Computed values

- monoclinic TlCdFCl$_2$ in P2$_1$/m, #11: r2SCAN+rVV10 (remark: doubtful) directional harmonic mean hole mass ⟨1/m$_h$*⟩⁻¹ 1.718 m_0
- monoclinic AgAlSnTe$_2$S$_2$ in C2, #5: DFT (r2SCAN) directional harmonic mean hole mass ⟨1/m$_h$*⟩⁻¹ 0.767 m_0, maximum zone-centre vibrational frequency of the computational cell 437.2 cm⁻¹, mixing energy relative to AgAlSnTe$_4$ and AgAlSnS$_4$ in the I$\bar{4}$ structure 19.87 meV per atom